Simulation summary

- Ba₂MgP₂ (Cmc2₁), electrons: r2SCAN+SOC maximum PF/τ at 300 K 5.3 ×10¹⁰ W/(m K² s), maximum PF/τ at 600 K 18 ×10¹⁰ W/(m K² s), maximum PF/τ at 900 K 33 ×10¹⁰ W/(m K² s)